Computed values

In8Te3Se4S (P3m1), neutral S-on-Te antisite (site 2 of 3), 48-atom cell, from the pure elements; BEEF-vdW (remark: doubtful: it includes the strain energy of another functional's geometry); defect formation energy -0.85 eV
La4Ni3Sb8 (P-4m2), neutral La vacancy (13-fold site), 30-atom cell, from the pure elements; SevenNet-l3i5 (machine-learned potential); defect formation energy 4.06 eV
ordered Cd0.6Hg0.4Te (Cm), neutral interstitial cadmium (Cd(i)), 30-atom simulation cell, with respect to the elemental phases; PET-OMat-S+D3(BJ) (machine-learned potential); defect formation energy 0.68 eV
Ti2TaRu4Al (R3m), neutral titanium on the aluminum site (TiAl), 32-atom simulation cell, with respect to the elemental phases; PET-OMat-S (machine-learned potential); defect formation energy 0.65 eV
In2SSeTe, neutral In vacancy (5-fold site) in a sheet, 35-atom cell, from the pure elements; r2SCAN (remark: doubtful: the cells may differ in a second way, such as a distortion that only some of them made, so their differences needn't come from the stated change); defect formation energy 1.56 eV
LaRhPdSi2 (I-4m2), neutral interstitial silicon (Si(i)), 25-atom simulation cell, with respect to the elemental phases; r2SCAN; defect formation energy 2.44 eV
Cd3ZnS3Se (Amm2), neutral sulfur-site vacancy (VS) (next to 3 Cd and 1 Zn), 32-atom simulation cell, with respect to the elemental phases; TM (remark: doubtful: it includes the strain energy of another functional's geometry); defect formation energy 2.22 eV
Zn2SeTe (R3m), neutral Te-on-Zn antisite (next to 3 Se and 1 Te), 28-atom cell, from the pure elements; HSE06; defect formation energy 3.30 eV
Cu6SnO8 (Fm-3m), neutral Sn-on-Cu antisite, 30-atom cell, from the pure elements; PBEsol; defect formation energy -0.65 eV
Zr5C4N (Immm), neutral Zr vacancy (site 3 of 3), 30-atom cell, from the pure elements; LDA (remark: doubtful: it includes the strain energy of another functional's geometry); defect formation energy 8.41 eV
ordered In0.6Ga0.4N (Imm2), neutral indium-site vacancy (VIn) (site 2 of 2), 30-atom simulation cell, with respect to the elemental phases; LDA (remark: doubtful: it includes the strain energy of another functional's geometry); defect formation energy 6.49 eV
Mg2CdO3 (Cc), neutral hydrogen in an interstitial position (H(i)), 36-atom simulation cell, with respect to the elemental phases; SevenNet-l3i5 (machine-learned potential); defect formation energy 0.37 eV
Ga3AlNP3 (R3m), neutral phosphorus-site vacancy (VP) (site 3 of 3), 32-atom simulation cell, with respect to the elemental phases; optPBE-vdW (remark: doubtful: it includes the strain energy of another functional's geometry); defect formation energy 2.61 eV
LaRhPd2Al4 (R-3m), neutral La vacancy, 32-atom cell, from the pure elements; r2SCAN+SOC; defect formation energy 3.59 eV
BaIrZnIn (R3m), neutral interstitial barium (Ba(i)), 32-atom simulation cell, with respect to the elemental phases; PBEsol; defect formation energy 0.98 eV
Ba3Au2Ge4 (C2/m), neutral Ge-on-Au antisite, 27-atom cell, from the pure elements; PBEsol; defect formation energy 0.35 eV